Simulation summary

Within PBEsol, a (010)-oriented GaInN₄Sc₂ surface in P2₁/m, monoclinic (6.3 Å thick) is found to have a surface energy of 2.03 J/m². The (110) surface of AuLiGa in F-43m (10.6 Å film) was studied in r2SCAN, where its surface energy equals 0.68 J/m². Within PET-OMat-S (machine-learned potential), a (010)-oriented hafnium zirconate surface in Cmmm, orthorhombic (3.5 Å thick) is found to have a surface energy of 1.79 J/m². Within SevenNet-l3i5 (machine-learned potential), a (110)-oriented Ba₂S₃ surface in I4₁md, tetragonal (6.2 Å thick) is found to have a surface energy of 0.34 J/m². Within r2SCAN+D3(BJ), a (112̄0)-oriented hexagonal delafossite CuO₂Sc surface (4.9 Å thick) is found to have a surface energy of 1.50 J/m². Within LDA, a (112̄0)-oriented Al₅Ni₂ surface in R3̄m, rhombohedral (7.0 Å thick) is found to have a surface energy of 1.52 J/m². a (110)-oriented B1 aluminium nitride surface (4.3 Å thick) was studied in PBE, where its surface energy equals 3.40 J/m². The (11-20) surface of In5PAs3Sb in R3m (8.7 Å film) was studied in PBE+D3(BJ) (remark: doubtful: it includes the strain energy of another functional's geometry), where its surface energy equals 0.59 J/m². Within r2SCAN+rVV10, a (100)-oriented GePt₂Si surface in Pmma, orthorhombic (7.4 Å thick) (remark: doubtful: it includes the strain energy of another functional's geometry) is found to have a surface energy of 1.00 J/m². The (010) surface of NaNO2 in Imm2 (10.8 Å film) was studied in PET-MAD-S 1.6 (machine-learned potential), where its surface energy equals 0.42 J/m². a (112̄0)-oriented BrPSbTl surface in R3m, rhombohedral (7.9 Å thick) was studied in PBEsol, where its surface energy equals 0.22 J/m². a (001)-oriented MgO₅Sn₂ surface in Cmcm, orthorhombic (15.3 Å thick) was studied in PBE+D3(BJ) (remark: doubtful: it includes the strain energy of another functional's geometry), where its surface energy equals 1.85 J/m².